Simulation summary

formula	space group	case	functional	remark	result
beta-Si₃N₄	P6₃/m	Si_{N}-B_{Si} complex, N site with Si coordination number 3 and average bond distance 1.74 Å, supercell moment 1 μB for charge -1, 0 μB for charge -2, metastable atomic arrangement for charge -1	r²SCAN	one charge is never the lowest (negative U); the same atoms are lower as another defect; such barriers missed their lab check, and real ones can be far lower	ΔE_b for electron capture, q = -1 (classical, from potential energy curves along the configuration coordinate) 0.45 eV; Marcus barrier height for electron trapping at the defect with charge -1 0.35 eV; non-radiative hole-capture barrier by Marcus theory, starting from charge state -2 1.07 eV
amorphous InZnO_x (In/Zn = 1/2)	-	In atom (bonded to 6 O; 3.56 Å from the defect) at an O vacancy (charge +2; the missing O was bonded to 4 Zn; nearest metals Zn at 2.0 Å, Zn at 2.1 Å, Zn at 2.3 Å, Zn at 2.5 Å and Zn at 3.5 Å)	r²SCAN	such values missed their lab check, which had only other elements; a learned potential made the glass; includes a lasting rearrangement of the glass	¹¹⁵In nuclear quadrupole coupling constant (C_Q) -221 MHz; EFG tensor asymmetry 0.89
MeOH adsorbed on fluorinated α-Al2O3(1-102), with 8.2 terminal F and 8.2 bridging F per nm²	-	adsorbed as the whole molecule, 0.82 per square nanometre	r²SCAN+rVV10	not checked against measurements; the surface is metastable, as it has a lower form; a bond of the surface opens	adsorption energy (negative if bound) -2.21 eV
dissociation of adsorbed WO₂Cl₂ into WOCl₂* and O* on Si-terminated WSi₂(112) (tetragonal phase) bearing 4.0 N(CH₃)₂ per nm²	-	A = 1.24 nm²	harmonic transition-state theory on optB88-vdW//rev-vdW-DF2	the same calculation in rev-vdW-DF2 missed its lab check on clean surfaces' barriers; the surface itself rearranges; the layer rearranges into a higher form than its reference, and a lower one may exist; any barrier to entering the layer is left out; may be too fast, as any rise to the separated fragments isn't counted	log10 of the reactive sticking probability at 300 °C, assuming no blocking by the layer -0.1
α-Ga2O3	R-3c	interstitial Au	r²SCAN with HSE06 band edges	a lower state may be missing; spin-orbit coupling matters here, and is left out; less sure for a partly filled d or f shell; a charge may not be stable; the host's gap may be too narrow; the guest may have taken a host atom's site	trap level E_t − E_v (2+/1+) 2.37 eV; trap depth E_c − E_t (2+/1+) 2.27 eV
Nb-segregated Cu(111)/Ru(0001) coincidence interface	-	solute at the most open Cu position (substitutional), 0.72 nm² per solute, 13:12 matched surface cells, 16.1° in-plane twist, -2.7% and -2.7% strain on Ru	r²SCAN	not checked against measurements; an idealized interface, with no sites tried inside the Ru	energy of the segregated solute minus that of the solute on a substitutional site in bulk Cu -1.38 eV
gas-phase silylation reaction YCl₃ + Si₂Cl₆ → Y(SiCl₃)Cl₂ + SiCl₄	-	-	r²SCAN-D4//ωB97X-D3(BJ)	not checked against measurements; the saddle lies below the separated products	enthalpy barrier at 298 K with respect to the free reactants on the singlet potential energy surface 58.6 kJ/mol
amorphous 1:2:1 indium-gallium-zinc oxide	-	O atom (bonded to 2 In, 1 Ga and 1 Zn; 3.85 Å from the defect) at interstitial H (charge -1; as a hydroxyl; nearest metals Ga at 2.5 Å, Ga at 2.5 Å, Ga at 2.8 Å, In at 2.8 Å and In at 3.0 Å)	r²SCAN	such values missed their lab check; a learned potential made the glass; it may ionize in a larger cell; metals trap two of the electrons, and in HSE06 such forms are almost never as stable as charge +1; includes a lasting rearrangement of the glass	¹⁷O QCC (C_Q) -2.80 MHz; EFG tensor asymmetry 0.50
adsorbate-free Rh (111) facet	-	C atom (in CH2O; bonded to 2 H and O, and to Rh of the surface) of the adsorbed product of the step OMe* → H2C=O* + H* (earlier: OMe is adsorbed alone), 1.01 nm⁻² coverage	RPBE ΔSCF on r²SCAN+rVV10 geometries	not checked against measurements; the product may have lower forms	core-level C 1s binding-energy shift (relative to C bonded to 3 H and O in gaseous MeOH, after adding the adsorbate-free surface's work function) -2.98 eV
intermediate of the gas-phase ligand exchange PtH2(CH3)Cp + AlH3 → PtH3Cp + AlH2(CH3)	-	total spin 0, having both the existing and the new bonds	PBE0-D3(BJ)//ωB97X-D3(BJ)	not checked against measurements	relative enthalpy at 298 K (vs. separated reactants) -37.8 kJ/mol
Re atom dissolved interstitially in amorphous Ti₄₂Si₈N₅₀	-	atom relaxed after insertion at the largest voids, unweighted mean over sites	RPBE on r²SCAN geometries	not checked against measurements; a learned potential made the glass; the glass settled further at some sites	insertion energy relative to bulk Re 1.17 eV
Re	P6₃/mmc	Hf_{Re} defect	PBEsol on r²SCAN geometries	not checked against measurements	heat of solution of Hf from bulk hafnium 0.87 eV
wurtzite ZnO	P6₃mc	F_{O}-Ag_{Zn} complex, ground-state structure at each charge state q	r²SCAN	not checked against measurements	minimum principal component of the elastic dipole tensor for q = 0 (positive = expansive) 9.5 eV; intermediate eigenvalue of the elastic dipole tensor in charge state 0 (positive for lattice expansion) 9.8 eV; elastic dipole tensor, max. principal value (q = 0, > 0 for expansion) 9.9 eV
gallium nitride GaN	P6₃mc	Li replacing Ga at a mixed edge–screw threading dislocation with an a+c Burgers vector, Burgers vector b = 1/3⟨11-23⟩, ξ ∥ [0001], glide plane (11̄00), most stable core structure found, defect spacing of 10.4 Å along the dislocation line	HSE06 on r²SCAN geometries	the same calculation in r2SCAN missed its lab check in Si; may not be converged with the cell's size	dislocation binding energy with the Fermi level at the middle of the band gap, positive if attractive, defect charge -2 in the bulk and 0 at the dislocation core 2.94 eV; binding energy to the dislocation in charge state 0 (positive = attractive) 4.54 eV; binding energy to the dislocation in charge state -2 (positive = attractive) 1.90 eV
silanol-terminated SiO₂ (α-cristobalite, (101) face) with 4.9 single ≡Si–OH sites per nm²	-	C atom (in CHO2Ru; bonded to H and 2 O) of the adsorbed product of the step O-Ru(C5H5)* + HCOOH → O-Ru(O2CH)* + CpH (earlier: RuCp2 binds at O-H and loses Cp as CpH), 0.61 nm⁻² coverage	r²SCAN on r²SCAN+rVV10 geometries	the product may have lower forms	Bader atomic charge q(C) in the electronic ground state 1.61 e; ground-state spin moment on the carbon atom 0.00 μ_B
Ag atom dissolved interstitially in amorphous Si₃N₄	-	charge state q = +1, arithmetic mean over cells	r²SCAN	a learned potential made the glass; the guest binds to a flaw of the glass in some cells	atoms-in-molecules charge of Ag in the pre-migration state 0.54 e; total magnetic moment in the initial state of migration 0.0 μ_B; d_NN(Ag) in the initial state of migration 2.24 Å; host strain energy at the start of the migration path 0.38 eV
orthorhombic (Pca2_1) Hf₀.₅Zr₀.₅O₂(001) ferroelectric capacitor with Ti-terminated TiN(111) electrodes at zero bias	-	8 cation planes thick, ordered alloy, rock-salt TiN strained to fit the film, abrupt single-domain model, polarization counted from cubic fluorite, with V in place of all the outermost cations and 1/2 O added for each outermost cation at its top interface, polarized toward the top interface, planes counted from the interface that the polarization points away from	r²SCAN+rVV10	not checked against measurements	average atoms-in-molecules (AIM) charge per cation in cation layer 1 2.24 e; average atoms-in-molecules (AIM) charge per cation in cation layer 2 2.66 e; average atoms-in-molecules (AIM) charge per cation in cation layer 3 2.67 e; average atoms-in-molecules (AIM) charge per cation in cation layer 4 2.67 e; average atoms-in-molecules (AIM) charge per cation in cation layer 5 2.67 e; average atoms-in-molecules (AIM) charge per cation in cation layer 6 2.66 e
gaseous Ir(acac)	-	name: (acetylacetonato)iridium	binary-encounter-Bethe (BEB) theory on G0W0 levels//ωB97X-D3(BJ)	not checked against measurements	electron-impact TICS at 8 eV 0.715 Å²; electron-impact TICS at 10 eV 2.43 Å²; electron-impact TICS at 12 eV 4.17 Å²; electron-impact TICS at 15 eV 6.90 Å²; electron-impact TICS at 20 eV 12.0 Å²; electron-impact TICS at 30 eV 19.0 Å²
luzonite Ga₀.₇₅Al₀.₂₅As	-	Pb_{Ga} defect, ordered alloy	G0W0 from r²SCAN + r²SCAN relaxation energies	spin-orbit coupling matters here, and is left out; not converged with the cell's size; not checked against measurements	trap level E_t − E_v (1+/0) 1.39 eV
zb-ZnS(110), bare	-	etch step *ZnBr + HBr(g) → *ZnBr-Br + H (on 1 S), where Br is shared with Zn (HBr splitting its H-Br bond; once the site has reacted with 1 HBr), cell area 1.22 nm²	HSE06-D3(BJ)//r²SCAN+rVV10	not checked against measurements; a higher saddle may lie on the way; the saddle covers only a later part of the step; the saddle covers only part of the step	backward reaction barrier 0.14 eV
hydrolysis of the Si–O bond of SiH₃-OH in aqueous solution	-	microsolvated by 3 additional waters, in pure water, direct adduct-free channel, not the lowest channel located	ωB97M-V/C-PCM//B3LYP-D4	this method missed its lab check	activation free energy at 25 °C (largest rise from the reactants or any earlier minimum) 101.2 kJ/mol
tetragonal BaTiO₃	P4mm	Li_{Ti} defect, chemical potentials referenced to the elemental phases	r²SCAN with HSE06 band edges	the perfect host is probably unstable at 0 K; not checked against measurements	defect formation energy E^f for a mid-gap Fermi level 6.42 eV; defect charge state q (E_F at midgap) -3 e
gas-phase dissociative electron attachment e⁻ + W(CO)4(NMe3) → W(CO)4⁻ + NMe3	-	-	PBE0-D3(BJ)//ωB97X-D3(BJ)	not checked against measurements	0 K thermochemical threshold energy -0.30 eV
P21/c HfO₂ with 3.12% of the cations replaced by Ba and 3.12% by W	-	fully relaxed, single Hf₃₀BaWO₆₄ SQS	r²SCAN+rVV10	not checked against measurements	average high-frequency dielectric constant ε_∞ 4.69
adsorbate-free Al (111) facet	-	O atom (bonded to C, and to Al of the surface) of intact adsorbed HCOOH, 0.91 nm⁻² coverage	PBEsol ΔSCF on r²SCAN+rVV10 geometries	its lab check passed, but had no case like this	O 1s core-level binding energy (CLBE, Fermi-level reference, aligned to one measured peak) 531.28 eV
CCCHCCC* dissociation to CCHCC* and C2* on Al–Ir-terminated IrAl(110) with an adlayer of 15.6 Al atoms nm⁻²	-	A = 1.02 nm²	RPBE//rev-vdW-DF2	the surface itself rearranges; an adsorbed state may be short-lived; the barrier may be too high, as the path starts above the reactants' lowest state	energy barrier for the surface reaction from the adsorbed initial state 2.00 eV; activation barrier for the back reaction starting from separately adsorbed products 1.58 eV
the reaction HCOOH* → COOH* + H* on Ru(10-15) precovered with 2.2 tmm per nm²	-	1.35 nm² cell, tmm: trimethylenemethane	optB88-vdW//rev-vdW-DF2	the same calculation in rev-vdW-DF2 missed its lab check on clean surfaces' barriers; the layer has a lower arrangement that the search missed; the barrier may be too high, as the path starts above the reactants' lowest state; counts from the reactant's rearranged layer; the top may be too high, as its layer is in a higher form than the reactant's; the search may have missed a lower arrangement of the layer; any barrier to entering the layer is left out	E_TS relative to the gas-phase reactant -0.68 eV
amorphous 2:1:3 indium-gallium-zinc oxide	-	In atom (bonded to 4 O and 1 H; to 5 O without the defect; 1.88 Å from the defect) at interstitial H (charge -1; as H on metal; nearest metals Zn at 1.7 Å, In at 1.9 Å, Zn at 2.9 Å, Zn at 3.4 Å and Ga at 3.5 Å)	LAK on r²SCAN geometries	such values missed their lab check, which had only other elements; a learned potential made the glass; usually not the lowest form at this charge; includes a lasting rearrangement of the glass	¹¹⁵In nuclear quadrupole coupling constant (C_Q) 220 MHz
monoclinic HfO2	P21/c	La on Hf's site next to Si on Hf's site, charge 0, spin 1/2, about C1 symmetry, nucleus: Hf with 7 O at 2.01 to 2.27 Å, 2.14 Å from the atom with the most spin	HSE	a lower, rearranged state exists	atomic spin population (Voronoi partitioning) -0.015 electrons; s contribution to the site's PAW-sphere spin magnetisation -0.001 electrons; atomic p spin population ρ_p (PAW sphere) -0.001 electrons; d contribution to the site's PAW-sphere spin magnetisation -0.014 electrons
vitreous InGaZnO₄	-	reaction Ga-O + CH3OH → Ga-OCH3 + H-O of one molecule with one Ga-O bond, for cleavage of one 1.84 Å bond chosen for its low final-state energy, with attack on Ga bound to 4 O and the leaving O bridging 2 Ga and 1 Zn at 111° and 123° to the cleaved bond	PBE0-D3(BJ) on r²SCAN+rVV10 geometries	barely checked against measurements; a learned potential made the glass; other bonds change too; probably about 0.2 eV too low, to judge by coupled cluster on molecules; the search is unsure in glasses with a metal; includes the molecule's move from another atom, where it may react more easily	activation energy relative to the molecule's lowest-energy state next to the bond 0.86 eV
vitreous Hf₂Si₂O₅N₂	-	reaction Si-N + HBr → Si-Br + H-N of one molecule with one Si-N bond, at one 1.75 Å bond picked for a low transition state and as typical, with the attacked Si bonded to 2 O and 2 N, and the leaving N to 3 Si at angles of 110° and 120° to the bond, with the molecule beside it, before it reacts	r²SCAN+rVV10	a learned potential made the glass; other bonds change too	Si–N distance (attacked atom to leaving atom) 1.75 Å; d(Si–Br) between the attacked atom and the Br from the molecule 3.52 Å; distance between the Br of the molecule and the transferred H 1.43 Å; N···H distance (leaving atom to transferred atom) 4.53 Å
cubic Y₂O₃	Ia3̄	Si_{Y}-Ca_{Y} complex, charge +1, C1 symmetry, local vibrational mode: the 3rd highest of 4, mainly a stretch of O-Si	r²SCAN	its lab check passed, but had no case like this	isotopic shift Δν in the harmonic approximation (³⁰Si relative to ²⁸Si at the Si atom of the defect) -8.4 1/cm